{"compound": "orthorhombic CrSbSe3", "space_group": "Pnma, no. 62", "method": "PBE", "mass per unit volume [g/cc]": 5.61, "formation energy with respect to competing phases [meV atom⁻¹]": -10, "energy of cohesion [eV/atom]": 3.34}